Computed values

Compound	Symmetry	Theory	Remark	Energy of mixing from Ba2ZrTiO6 and Sr2ZrTiO6 in the Fm-3m structure [meV/atom]
BaSrZrTiO<sub>6</sub>	No. 216	PBEsol	doubtful: the cell and its end members may not have kept one structure	4.022